DFT results

- Lu2Si2O7 (P21/c), (010) surface, 5.3 Å film: vdW-DF2 valence band maximum below the vacuum level 6.8 eV
- Ag$_3$AsS$_4$ (#121): PBEsol bulk elastic modulus 65 GPa
- Co$_2$CuSrF$_8$(010) slab (#65), thickness t = 7.2 Å: HSE06 magnetic moment per atom 0.6 Bohr magnetons per atom
- AlCuAg$_2$Sc$_4$(11$\bar{2}$0) slab (#166), thickness t = 11.8 Å: r²SCAN calculated energy band gap 0.0 eV
- rhombohedral perovskite GaLaO$_3$: HSE06 cell length a 5.526 Å, cell length c 13.32 Å, density 7.258 g/cm^3, mean nearest-neighbor separation 2.062 Å, mean nearest-neighbour (NN) distance of lanthanum for a coordination number of 3 2.409 Å; vs measured: a = 5.579, c = 13.54 Å (high-temperature, LaAlO3 type, high-temperature phase, hexagonal axes); GaLaO3 (perovskite, Pnma): density 7.208 g/cm³ (from unit-cell volume)
- VTaSi (#189), neutral vanadium-on-Si antisite (6-fold site), supercell size: 27 atoms: PBEsol+DMFT maximum dynamically screened moment of a d shell in the paramagnetic state 0.469 Bohr magnetons, maximum instantaneous local moment of a d shell 1.895 Bohr magnetons
- ordered Ga$_{0.4}$Al$_{0.6}$Sb(100) slab (#119), thickness t = 4.3 Å: PBEsol E$_{surf}$ 0.5 J/m²
- NaIO$_3$(100) slab (#62), thickness t = 6.4 Å: LDA valence band maximum below the vacuum level 7.0 eV
- SrRuSn3 (I4mm), (100) surface, 7.2 Å film: r²SCAN N(E) within ~0.2 eV of E$_F$ 0.726 states/eV per atom
- Sn$_2$Au$_3$Pd$_2$ (#12): HSE12s N(E) within ~0.2 eV of E$_F$ 0.234 states/eV per atom
- Al$_2$BaTe$_4$(101) slab (#125), thickness t = 13.1 Å: N12 electron affinity (EA) 3.2 eV
- InCo$_2$Nb$_2$(100) slab (#127), thickness t = 10.5 Å: PBEsol work function 4.2 eV